Calculated properties

paratellurite (TeO2), Fe replacing Te, on 1 of 16 sublattice sites by DFT-PBEsol -> substitution energy E_sub 0.81 eV
ZnCd4S4Te [Imm2, No. 44], (100) surface, thickness t = 8.3 Å by DFT-HSE06 -> CBM depth below vacuum 3.82 eV
In6P5As [P-4m2, No. 115], S replacing P (site 2 of 3), on 1 of 10 sublattice sites by r2SCAN+SOC (remark: doubtful: it includes the strain energy of another functional's geometry) -> substitution energy E_sub 0.31 eV
Y3Te2S2 [C2/m, No. 12], (001) surface, thickness t = 14.4 Å by DFT-PBEsol -> N(E) within ~0.2 eV of E_F 0.263 states/eV per atom
Rh2AgGa2 [P4/mbm], (100) surface, 14.2 Å film by PET-MAD-S 1.6 (machine-learned potential) -> γ_surf 1.86 J m⁻²
MgCaSb [I4/mmm, No. 139], (100) surface, thickness t = 6.6 Å by DFT (LDA) -> work function Φ 3.27 eV
Ru4RhAl5 [P4/mmm] by DFT-r2SCAN -> N(E) within ~0.4 eV of E_F 0.615 states/eV per atom
Ni2Co3Fe [P3m1, No. 156] by DFT-PBEsol -> E_f 0.03 eV per atom
SnGaNi [F-43m, No. 216], Si replacing Ga, on 1 of 8 sublattice sites by DFT-r2SCAN -> substitution energy E_sub 0.37 eV
AgPSe [Pnma], (100) surface, 18.4 Å film by DFT (LDA) (remark: doubtful: it includes the strain energy of another functional's geometry) -> γ_surf 0.33 J m⁻²
SnAu2Ba2 [Immm, No. 71] by DFT-HSE06 -> N(E) within ~0.2 eV of E_F 0.245 states/eV per atom
AlAu2Zr3 [I4_1/amd, No. 141], neutral Al-on-Au antisite defect, 48-site supercell by DFT-HSE06 -> calculated energy gap between occupied and unoccupied states 0.000 eV